| Formula | Symmetry | Case | Functional | ¹⁴N quadrupole coupling constant e²qQ/h [MHz] | Site spin magnetisation (Voronoi-cell integration) [electrons] |
|---|---|---|---|---|---|
| beta-trisilicon tetranitride | P6_3/m | Hf incorporated on the Si sublattice, charge -1, spin 1/2, about Cs symmetry, nucleus: N with 2 Si at 1.65 to 1.68 Å and 1 Hf at 2.00 Å, 2.0 Å from the atom with the most spin, mean of 2 alike | r²SCAN on HSE06 geometries | 1.33 | 0.046 |